DFT results

V5Al3 (C2/m), Mo substituting for V (next to 4 Al and 8 V), 1 in 20
functional: r2SCAN+SOC
remark: doubtful: it includes the strain energy of another functional's geometry
substitution energy E_sub: 0.2 eV

CrFeIr2 (Pmm2), W substituting for Cr, 1 in 8
functional: OFR2
remark: doubtful: it includes the strain energy of another functional's geometry
substitution energy E_sub: 0.2 eV

B3 LiCl, substitutional Pb impurity at the Li site, on 1 of 27 sublattice sites
functional: SCAN+rVV10
remark: doubtful: it includes the strain energy of another functional's geometry
substitution energy E_sub: 5.1 eV

wurtzite ZnSe (P6_3mc), substitutional Ge impurity at the Zn site, on 1 of 18 sublattice sites
functional: r2SCAN
substitution energy E_sub: 2.4 eV